{"compound": "10H-zinc sulfide", "system": "-0.8% (0001) biaxial strain", "method": "LDA", "strain energy [meV per atom]": 1.300, "mean in-plane stress σ_∥ (positive = tensile) [GPa]": -1.404}